Calculated properties

Zr₂Te₃ in C2/m, monoclinic was studied in r²SCAN, for the best-conducting or the mean polarisation (remark: above a zero of ε1 at 1.51 eV that is too damped to count), where its lowest plasmon energy ħω_p (highest-conductivity or averaged polarization) equals 17.14 eV.